Simulation summary

Calculations on NaBeScTe3 [Cmcm] with r²SCAN+rVV10 yield a minimum Be–Te interatomic distance of 2.46 Å, a minimum Sc–Te interatomic distance of 2.90 Å and a minimum Na–Te interatomic distance of 3.25 Å.

Calculations on USeCl [P-1, #2] with r²SCAN+rVV10 yield an effective electron mass at 22° to the a direction of 0.91 m_e, an effective mass m_n* for electrons 14° away from [01−1] of 1.8 m_e and an effective mass m_n* for electrons 4° away from [1−1−1] of 2.5 m_e.

With r2SCAN, we obtain for AgAsTeO6 [P-31c, #163] a band gap E_g neglecting spin-orbit coupling (r2SCAN) of 0.86 eV.

With r²SCAN+U+rVV10, we obtain for CoAgKCl5 [C2/c, #15] a principal component of the electric field gradient at the potassium site of 1.35 ×10²¹ V/m², a η_Q(K) of 0.07, a K NQCC (absolute value) of 1.97 MHz, a max. NQR freq. (K) of 0.985 MHz, a principal component of the electric field gradient at the silver site of -7.41 ×10²¹ V/m² and a η_Q(Ag) of 0.51.

With r²SCAN+rVV10, we obtain for C15H9BrCl2O [P21, #4] an average volume of carbon atoms by Bader partitioning of 10.4 Å3, an average volume of hydrogen atoms by Bader partitioning of 6.2 Å3, an average volume of oxygen atoms by Bader partitioning of 19.0 Å3, an average volume of bromine atoms by Bader partitioning of 35.8 Å3 and an average volume of chlorine atoms by Bader partitioning of 30.4 Å3.

Calculations on MnZr2TaO8 [C2/m] with r²SCAN+U yield a rate of change of the band gap with pressure of -1.6 meV/GPa, a computed volume deformation potential of the band gap a_V of 0.31 eV, a computed volume deformation potential of the minimum direct band gap of 0.66 eV, a d ln μ/d ln V of the magnetic moment μ of 0.30 and an incompressibility K of 200 GPa.

Calculations on Np2Cl8F [P-1] with r²SCAN+rVV10 yield a minimum Np–F interatomic distance of 2.27 Å and a minimum Np–Cl interatomic distance of 2.47 Å.

With r²SCAN+rVV10, we obtain for La2CaSrTe4 [P2/m, #10] a product of resistivity and electron mean free path along the least favourable axis of 31.5 ×10⁻¹⁶ Ω m².

Calculations on Pd6LaP4 [P-6m2, #187] with r2SCAN yield an average volume of lanthanum atoms by Bader partitioning of 19.5 Å3, an average volume of palladium atoms by Bader partitioning of 15.7 Å3 and an average volume of phosphorus atoms by Bader partitioning of 15.4 Å3.

Calculations on C14H16O4Se [C2/c, #15] with r²SCAN+rVV10 yield a number of 4p electrons per selenium atom in filled states of 2.8 and a barycentre of the filled part of the Se 4p band referenced to the valence band edge E_v of -4.34 eV.

With r2SCAN, we obtain for IrMnHf2 [P4/mmm, #123] a formation enthalpy of -0.58 eV per atom.

Calculations on Sn4Pt2Ba3 [C2/m, #12] with r2SCAN yield an imaginary part of the interband dielectric function at 3 eV of 9.9 and an imaginary part of the interband dielectric function at 5 eV of 5.8.

Calculations on MgCa2SrF8 [P2/m, #10] with r2SCAN yield an electron DOS effective mass of 0.56 m_e, a N_C (300 K) of 1e+19 cm^-3, a spacing of the two lowest CBs of 1.09 eV, an effective hole mass of 8.3 m_e, a density-of-states mass m_d* for holes of 12 m_e and a N_v at 300 K of 1.1e+21 cm^-3.

With r2SCAN, we obtain for Ni4Y3P4 [Immm, #71] a formation enthalpy of -1.24 eV per atom.

With r2SCAN, we obtain for AgMg6La [R-3m, #166] a small-sphere absorption in water over the 400–700 nm range of 15 μm²/μm³ and a small-sphere absorption in water over the 700–1350 nm range of 3.4 μm²/μm³.

Calculations on V4SrO10 [P-1, #2] with r²SCAN+U yield a principal component of the electric field gradient at the strontium site of -4.60 ×10²¹ V/m², a η_Q(Sr) of 0.42, a Sr NQCC (absolute value) of 33.9 MHz and a max. NQR freq. (Sr) of 5.57 MHz.